Computed values

Within HSE06 hybrid DFT, interstitial carbon near the 4H-SiC(11-20)/SiO2 interface (6.3 Å into the 4H-SiC from interface 2, bonded to 1 C + 2 Si at charge +2, bonded to 1 C + 3 Si at charge -2) (remark: one site in one model; this method missed its lab check) is found to have an E_t − E_v (-1/-2), 4H-SiC of 2.79 eV, an E_C − ε(-1/-2) of 4H-SiC of 0.34 eV, a defect level (-1/-2) above E_V of a-SiO2 of 4.92 eV and a CTL (-1/-2) depth below the a-SiO2 CBM of 2.55 eV.